Simulation summary

DD-r2SCANH gives TiSi₂O₆ (C2/c, No. 15) a minimum direct energy gap less the fundamental gap with the dielectric-dependent hybrid DD-r²SCANH of 0.03 eV. DD-r2SCANH with spin-orbit coupling gives Bi2WO4(TeO3)2 (C2/c) a minimum direct energy gap less the fundamental gap with the dielectric-dependent hybrid DD-r²SCANH of 0.17 eV. DD-r2SCANH gives KNdPdO3 (C2/m) (remark: 4f levels left out) a minimum direct energy gap less the fundamental gap with the dielectric-dependent hybrid DD-r²SCANH of 0.26 eV. DD-r2SCANH with spin-orbit coupling gives PtIn6Ga2O8 (Fm-3m) a minimum direct energy gap less the fundamental gap with the dielectric-dependent hybrid DD-r²SCANH of 0.04 eV. DD-r2SCANH with spin-orbit coupling predicts that BiAs2S4 (P1) has a minimum direct energy gap less the fundamental gap with the dielectric-dependent hybrid DD-r²SCANH of 0.11 eV. DD-r2SCANH with spin-orbit coupling gives BaVN₂ (Cmce, No. 64) a minimum direct energy gap less the fundamental gap with the dielectric-dependent hybrid DD-r²SCANH of 0.17 eV. DD-r2SCANH with spin-orbit coupling gives palladium(II) sulfite (P2₁/m, No. 11) a minimum direct energy gap less the fundamental gap with the dielectric-dependent hybrid DD-r²SCANH of 0.32 eV. DD-r2SCANH with spin-orbit coupling predicts that Cs₆CdSe₄ (P6₃mc, No. 186) has a minimum direct energy gap less the fundamental gap with the dielectric-dependent hybrid DD-r²SCANH of 0.00 eV. DD-r2SCANH with spin-orbit coupling predicts that CsZn4P3 (P4/mmm) has a minimum direct energy gap less the fundamental gap with the dielectric-dependent hybrid DD-r²SCANH of 0.00 eV. DD-r2SCANH gives Ti(CO3)2 (P21/c) a minimum direct energy gap less the fundamental gap with the dielectric-dependent hybrid DD-r²SCANH of 0.06 eV. DD-r2SCANH with spin-orbit coupling gives BiGaO₃ (R3c, No. 161) a minimum direct energy gap less the fundamental gap with the dielectric-dependent hybrid DD-r²SCANH of 0.18 eV. DD-r2SCANH with spin-orbit coupling gives Cs2Li2ZrS4 (C222) a minimum direct energy gap less the fundamental gap with the dielectric-dependent hybrid DD-r²SCANH of 0.24 eV. DD-r2SCANH with spin-orbit coupling gives CuGa₃As₂Se₂ (P-4m2, No. 115) a minimum direct energy gap less the fundamental gap with the dielectric-dependent hybrid DD-r²SCANH of 0.00 eV. DD-r2SCANH with spin-orbit coupling gives cubic perovskite lanthanum aluminium oxide a minimum direct energy gap less the fundamental gap with the dielectric-dependent hybrid DD-r²SCANH of 0.12 eV. DD-r2SCANH with spin-orbit coupling gives ZnSiSb2 (I-42d) a minimum direct energy gap less the fundamental gap with the dielectric-dependent hybrid DD-r²SCANH of 0.18 eV. DD-r2SCANH with spin-orbit coupling predicts that lanthanum(III) phosphate (P2₁/c, No. 14) has a minimum direct energy gap less the fundamental gap with the dielectric-dependent hybrid DD-r²SCANH of 0.11 eV. DD-r2SCANH with spin-orbit coupling gives RbLi₂PS₄ (I-42m, No. 121) a minimum direct energy gap less the fundamental gap with the dielectric-dependent hybrid DD-r²SCANH of 0.00 eV. DD-r2SCANH with spin-orbit coupling gives Ag2Ga2SeS3 (C2) a minimum direct energy gap less the fundamental gap with the dielectric-dependent hybrid DD-r²SCANH of 0.00 eV. DD-r2SCANH with spin-orbit coupling predicts that KNaSe2O7 (P-1) has a minimum direct energy gap less the fundamental gap with the dielectric-dependent hybrid DD-r²SCANH of 0.02 eV. DD-r2SCANH with spin-orbit coupling predicts that 6H hexagonal perovskite Ba₃SrTa₂O₉ has a minimum direct energy gap less the fundamental gap with the dielectric-dependent hybrid DD-r²SCANH of 0.04 eV. DD-r2SCANH with spin-orbit coupling gives ZnGaPS (R3m) a minimum direct energy gap less the fundamental gap with the dielectric-dependent hybrid DD-r²SCANH of 0.13 eV. DD-r2SCANH with spin-orbit coupling predicts that K₄Bi₂O₅ (P-1, No. 2) has a minimum direct energy gap less the fundamental gap with the dielectric-dependent hybrid DD-r²SCANH of 0.03 eV. DD-r2SCANH with spin-orbit coupling gives PdSe₂O₅ (C2/c, No. 15) a minimum direct energy gap less the fundamental gap with the dielectric-dependent hybrid DD-r²SCANH of 0.00 eV. DD-r2SCANH with spin-orbit coupling gives La₂ZrSe₅ (Pnma, No. 62) a minimum direct energy gap less the fundamental gap with the dielectric-dependent hybrid DD-r²SCANH of 0.00 eV.